Calculated properties

| crystal | symmetry | system | theory | remark | result |
|---|---|---|---|---|---|
| Cs2Rb2KCuSb2 | R-3m | - | r2SCAN meta-GGA | - | formation energy -0.47 eV/atom |
| monoclinic WMo3 | P2_1/m, #11 | - | r2SCAN meta-GGA | - | lattice constant a 5.276 Å; lattice constant b 2.635 Å; lattice constant c 9.271 Å; density 12.15 g/cm³; mean distance to the nearest neighbour 2.633 Å; β of the conventional cell 90.02 ° |
| orthorhombic YGeNO2 | I2_12_12_1, #24 | - | r2SCAN meta-GGA | - | volume 10.9 Å³/atom |
| monoclinic Cu2Ni3Sn2 | Cm, #8 | +3% shear deformation between [100] and [010] | DFT-LDA | - | density of states within about 0.2 eV of the Fermi level 0.642 states/eV per atom |
| rhombohedral Zr2Ti2W3N7 | R3m, #160 | - | HSE06 hybrid DFT | - | density of states within about 0.4 eV of the Fermi level 0.377 states/eV per atom |
| Al6N4PAs | P3m1 | - | SevenNet-0 (machine-learned potential) | doubtful: it relaxed to a cell whose proportions differ from the given one's by over 8% | shear modulus (Hill average) 48.90 GPa; Young's modulus (Hill average) 129.8 GPa; elastic constant C11 180.2 GPa; elastic constant C12 80.62 GPa; elastic constant C13 94.16 GPa; elastic constant C33 245.6 GPa |
| ZrFeCo4 | F-43m | - | EAM (force field) | - | volume 12.6 Å³/atom |
| triclinic Cu4TeSeS6 | P1, #1 | - | PET-OMat-S (machine-learned potential) | - | lowest optical phonon at the zone centre (negative if imaginary) 45.58 cm⁻¹ |
| trigonal Hf2SeS | P-3m1, #164 | fixed Ti2SeS cell | SOGGA | - | density of states within about 0.4 eV of the Fermi level 0.395 states/eV per atom |
| trigonal cadmium nitride (Cd3N2) | P-3m1, #164 | - | r2SCAN meta-GGA | - | volume 15.3 Å³/atom |
| monoclinic VHf2SeS5 | Cm, #8 | pressurized to 3 GPa | rVV10 | - | density of states within about 0.2 eV of the Fermi level 0.472 states/eV per atom; spin polarisation near the Fermi level 92.59 %; largest spin moment on one atom 1.103 μB |
| Al2BAs3 | Imm2 | +1.5% shear strain between [001] and [100] | GW (G₀W₀@r2SCAN) | - | calculated band gap 1.49 eV |